When As on C's site next to interstitial H in C (space group Fd-3m) (charge 0, C3v symmetry, local vibrational mode: the highest of 2, mainly a stretch of As-H) is calculated with PBEsol at r2SCAN's lattice, the harmonic wavenumber ν̃ is 2683 1/cm.
When N_{O}-W_{Hf} in HZO (space group Pc) (polar orthorhombic phase, Hf and Zr in alternate (001) planes, charge +1, at a 3-fold site of O, C1 symmetry, local vibrational mode: the only one, mainly a stretch of W-N) is calculated with r²SCAN (remark: its lab check passed, but had no case like this), the harmonic wavenumber ν̃ is 989 1/cm and the harmonic wavenumber after ¹⁴N → ¹⁵N isotopic substitution at the defect N atom is 960 1/cm.
We ran r²SCAN on C_{O}-Sc_{Hf} in monoclinic hafnia (space group P21/c) (charge +3, at a 3-fold site of O, C1 symmetry, local vibrational mode: the highest of 3, mainly a stretch of O-C) (remark: its lab check passed, but had no case like this) and found that its harmonic wavenumber ν̃ is 1251 1/cm, its vibrational frequency in the harmonic approximation with the defect's C labelled as ¹³C rather than ¹²C is 1221 1/cm and its harmonic vibrational frequency with ¹⁸O substituted for ¹⁶O at an O site 1.32 Å from the defect C atom is 1232 1/cm.
We ran r2SCAN+rVV10 on the band of the rock of CH3 bonded to N (the highest in wavenumber of 3 such; 3 modes per cell) at the reacting site after the step N-H* + Hf(NMe2)4 → N-Hf(NMe2)3* + HNMe2 on β-Si3N4(0001) (NH2: 6.0 nm⁻², NH: 6.0 nm⁻²) (1.5 nm² surface cell) (remark: such values missed their lab check in r2SCAN+rVV10; the product may have lower forms) and found that its harmonic vibrational frequency (intensity-weighted average) is 1259 1/cm.
When the Si_{N} defect in gallium nitride (charge -1, C3v symmetry, local vibrational mode: the highest of 2, 2-fold degenerate, in a phonon gap) is calculated with RPBE at r2SCAN's lattice (remark: its lab check passed, but had no case like this), the harmonic wavenumber ν̃ is 513 1/cm.
We ran r2SCAN+rVV10 on the band of the Si-H stretch of SiH bonded to three Si (one mode per cell) at the reacting site after the step SiH3* → SiH* + H2(g) (at two bonded surface atoms (Ge-SiH3 and Ge-H)) on Si(110) surface with all other sites capped by H (1.3 nm² surface cell) (remark: the product may have lower forms) and found that its band position (harmonic approximation) is 2161 1/cm, its anharmonic wavenumber ν̃_anh (Morse approximation) is 2082 1/cm and its ν̃_harm with H replaced by ²H is 1554 1/cm.
When O_{Se}-V_{W} in 2H-tungsten diselenide (space group P63/mmc) (2H polytype, at the measured lattice, charge 0, Cs symmetry, local vibrational mode: the 3rd highest of 4) is calculated with r²SCAN (remark: the ground state's spin is unsure; may lie within the host's longitudinal optical band), the harmonic wavenumber ν̃ is 323 1/cm.
When the band of the C-H stretch of CH3 bonded to N (the 2nd highest in wavenumber of 3 such; 2 modes per cell) at the reacting site after the step N-H* + Hf(NEtMe)4 → N-Hf(NEtMe)3* + HNEtMe on AlN(10-10) passivated with one NH2 group on every outermost Al and one H atom on every outermost N (0.9 nm² surface cell) is calculated with r2SCAN+rVV10 (remark: noisy force constants; the product may have lower forms), the harmonic vibrational frequency (intensity-weighted average) is 2963 1/cm, the anharmonic wavenumber ν̃_anh (Morse approximation) is 2833 1/cm and the ν̃_harm with H replaced by ²H is 2183 1/cm.
We ran GGA-PBEsol on the band of the bend of OH bonded to three Zn (the higher in wavenumber of 2 such; 2 modes per cell) at the reacting site before the step O-H* + SiMe3(NMe2) → O-SiMe3* + HNMe2 on hydroxylated wz-ZnO(0001) with 5.6 OH per nm² in bridging positions (1.1 nm² surface cell) (remark: such values missed their lab check in r2SCAN+rVV10; the slab has an unscreened polarization field) and found that its harmonic vibrational frequency (intensity-weighted average) is 577 1/cm.
We ran r2SCAN+rVV10 on the band of the bend of OH bonded to Zr (3 modes per cell) on hydroxylated (-111) facet of monoclinic ZrO2 holding 2.3 H2O molecules per nm² alongside 2.3 terminal and 2.3 bridging OH groups per nm² (1.3 nm² surface cell) (remark: such values missed their lab check in r2SCAN+rVV10) and found that its harmonic vibrational frequency (intensity-weighted average) is 688 1/cm and its ν̃_harm with H replaced by ²H is 528 1/cm.
We ran GGA-PBEsol on the band of the bend of OH bonded to Si (the highest in wavenumber of 3 such; one mode per cell) at the reacting site after the step O-H* + SiH3(NiPr2) → O-SiH3* + HNiPr2 on amorphous SiO2 with a surface OH density of 4.1 nm⁻² (1.5 nm² surface cell) (remark: such values missed their lab check in r2SCAN+rVV10; one small patch, and a learned potential made the glass; the product may have lower forms) and found that its band position (harmonic approximation) is 1183 1/cm.
When the band of the umbrella of SiH3 bonded to Si (one mode per cell) at the reacting site after the step SiH4(g) → SiH3* + H* (at an atom of a step's edge and the lower terrace's nearest (bare Si and bare C); with very narrow terraces) on otherwise H-covered 4H-SiC(000-1) with bilayer steps (2.6 nm² surface cell) is calculated with r2SCAN+rVV10 (remark: the product may have lower forms), the band position (harmonic approximation) is 892 1/cm and the ν̃_harm with H replaced by ²H is 666 1/cm.
When the band of the Ge-H stretch of GeH bonded to three Ge (one mode per cell) at the reacting site before the step GeH4(g) → GeH3* + H* (at two bonded surface atoms (bare Ge and bare Ge)) on Ge(110) surface with all other sites capped by H (1.4 nm² surface cell) is calculated with r2SCAN+rVV10, the band position (harmonic approximation) is 2020 1/cm, the anharmonic wavenumber ν̃_anh (Morse approximation) is 1939 1/cm and the ν̃_harm with H replaced by ²H is 1438 1/cm.
We ran GGA-PBEsol on the band of the antisymmetric deformation of CH3 bonded to C (2 modes per cell) at the reacting site after the step EtSH → SEt* + H* (EtSH dissociates at a bond to H) on bare Mo(110) (1.1 nm² cell) (remark: such values missed their lab check in r2SCAN+rVV10; the product may have lower forms) and found that its harmonic vibrational frequency (intensity-weighted average) is 1412 1/cm.
We ran r²SCAN on C_{O}-C_{O} in monoclinic gallium(III) oxide (charge -2, at a 3-fold site of O, Ci but nearly C2h symmetry, local vibrational mode: the 2nd highest of 3, shared by the defect's C and C) (remark: its lab check passed, but had no case like this; may lie within the host's longitudinal optical band) and found that its harmonic wavenumber ν̃ is 858 1/cm and its harmonic frequency with both ¹²C atoms of the defect replaced by ¹³C is 827 1/cm.
When the band of the O-H stretch of weakly hydrogen-bonded OH bonded to two Al (3 modes per cell) at the reacting site after the step O-H* + MoCl5 → O-MoCl4* + HCl on OH-terminated α-Al2O3(0001) with 15.3 bridging OH nm⁻² (1.4 nm² surface cell) is calculated with rev-vdW-DF2 (remark: such values missed their lab check in r2SCAN+rVV10; the product may have lower forms), the harmonic vibrational frequency (intensity-weighted average) is 3586 1/cm.
When gaseous SiS2⁻ (doublet, anion of: silicon disulfide) is calculated with ωB97X-D3(BJ), the harmonic frequency ω_1 (of 3 modes, lowest first) is 215 1/cm, the harmonic frequency ω_2 (of 3 modes, lowest first) is 536 1/cm and the harmonic frequency ω_3 (of 3 modes, lowest first) is 734 1/cm.
We ran r2SCAN+rVV10 on the band of the Si-Si stretch of SiH3 bonded to Si (mixed with the motion of the slab's own bonds; one mode per cell) at the reacting site after the step SiH4(g) → SiH3* + H* (at the two atoms of one dimer (bare Si and bare Si)) on clean Si0.25Ge0.75(001)-2×1 (2.5 nm² cell) (remark: the product may have lower forms) and found that its band position (harmonic approximation) is 466 1/cm.
When C_{S}-Ti_{Mo} in molybdenite (molybdenum disulphide) (space group P63/mmc) (2H polytype, at the measured lattice, charge -1, Cs symmetry, local vibrational mode: the 2nd highest of 3) is calculated with GGA-PBEsol, the harmonic wavenumber ν̃ is 621 1/cm.
When interstitial C in zinc-blende SiGe (space group F-43m) (an ordered alloy, charge -1, Cs symmetry, local vibrational mode: the 3rd highest of 3, mostly of atoms other than the defect's C) is calculated with PBEsol at r2SCAN's lattice, the ω_harm (64-site cell, 1 k-point) is 475 1/cm.
When Al on In's site next to interstitial H in bixbyite In2O3 (space group Ia-3) (charge +1, C1 symmetry, local vibrational mode: the 3rd highest of 4, a bend or wag of H across its bond to O) is calculated with r²SCAN, the harmonic wavenumber ν̃ is 831 1/cm and the harmonic vibrational frequency with ¹⁸O substituted for ¹⁶O at an O site 0.98 Å from the defect H atom is 830 1/cm.
We ran GGA-PBEsol on the band of the bend of OH bonded to two Sr (mixed with the skeletal bend at OH bonded to two Sr and Ti; 5 modes per cell) on hydroxylated tetragonal SrTiO3(001), SrO-ended, with 3.3 OH that bridge two Sr and 3.3 lattice OH per nm² (1.2 nm² cell) (remark: such values missed their lab check in r2SCAN+rVV10; the real surface's full reconstruction is left out) and found that its harmonic vibrational frequency (intensity-weighted average) is 471 1/cm.
When gaseous SbO(OH) (name: hydroxooxoantimony) is calculated with ωB97X-D3(BJ), the harmonic frequency ω_1 (of 6 modes, lowest first) is 240 1/cm, the harmonic frequency ω_2 (of 6 modes, lowest first) is 503 1/cm, the harmonic frequency ω_3 (of 6 modes, lowest first) is 651 1/cm, the harmonic frequency ω_4 (of 6 modes, lowest first) is 853 1/cm, the harmonic frequency ω_5 (of 6 modes, lowest first) is 924 1/cm and the harmonic frequency ω_6 (of 6 modes, lowest first) is 3827 1/cm.